Computed values

PBEsol+DMFT predicts that LaZrNi2Ge2 [P-3m1] has a largest lasting moment of a d shell in the paramagnet of 0.063 μB, a largest instantaneous moment of a d shell of 1.014 μB and a mass enhancement of the quasiparticles of 1.170.
PBEsol+DMFT gives MoFe2Pt3 [P4/mmm] ((001) in-plane biaxial strain of -1.6%) a largest lasting moment of a d shell in the paramagnet of 2.473 μB and a largest instantaneous moment of a d shell of 2.738 μB.
PBEsol+DMFT predicts that FeCoSi [P3m1] ((11-20) in-plane biaxial strain of +1%) has a largest lasting moment of a d shell in the paramagnet of 2.353 μB and a largest instantaneous moment of a d shell of 2.600 μB.
PBEsol+DMFT predicts that YNi5Al2 [I4/mmm] has a largest lasting moment of a d shell in the paramagnet of 0.061 μB, a largest instantaneous moment of a d shell of 1.004 μB and a mass enhancement of the quasiparticles of 1.284.
PBEsol+DMFT gives VFe2C [Pna21] (-2.25% uniaxial strain along [100]) a largest lasting moment of a d shell in the paramagnet of 0.422 μB, a largest instantaneous moment of a d shell of 1.809 μB and a mass enhancement of the quasiparticles of 1.485.
PBEsol+DMFT gives WNb2O6 [C222] a largest lasting moment of a d shell in the paramagnet of 0.296 μB, a largest instantaneous moment of a d shell of 1.468 μB and a mass enhancement of the quasiparticles of 1.224.
PBEsol+DMFT gives Pd2TeSe6 [P-31m] a largest lasting moment of a d shell in the paramagnet of 0.066 μB, a largest instantaneous moment of a d shell of 0.931 μB and a mass enhancement of the quasiparticles of 1.042.
PBEsol+DMFT predicts that Zr3Co3Zn2Hg [Ama2] (67% unlike-species pairs, Pm ordering) has a largest lasting moment of a d shell in the paramagnet of 0.360 μB, a largest instantaneous moment of a d shell of 1.438 μB and a mass enhancement of the quasiparticles of 1.345.
PBEsol+DMFT gives TaCoTe5 [Cmcm] a largest lasting moment of a d shell in the paramagnet of 0.110 μB, a largest instantaneous moment of a d shell of 1.320 μB and a mass enhancement of the quasiparticles of 1.103.
PBEsol+DMFT gives copper carbodiimide [R-3m] a largest lasting moment of a d shell in the paramagnet of 0.032 μB, a largest instantaneous moment of a d shell of 0.496 μB and a mass enhancement of the quasiparticles of 1.024.
PBEsol+DMFT gives vanadium [Im-3m] ((111) in-plane biaxial strain of -2%) a largest lasting moment of a d shell in the paramagnet of 0.313 μB, a largest instantaneous moment of a d shell of 1.918 μB and a mass enhancement of the quasiparticles of 1.340.
PBEsol+DMFT gives Ta2Nb3Hg [Cmmm] a largest lasting moment of a d shell in the paramagnet of 0.149 μB, a largest instantaneous moment of a d shell of 1.771 μB and a mass enhancement of the quasiparticles of 1.078.